Computed values

Q: What does r2SCAN meta-GGA give for Pd5Al (P-62m)?
A: The principal component of the electric field gradient at the aluminum site is 0.05 ×10²¹ V/m², the EFG asymmetry (Al) is 0.00, the modulus of the aluminum nuclear quadrupole coupling e²Qq/h is 0.176 MHz and the highest nuclear quadrupole resonance frequency of aluminum is 0.053 MHz.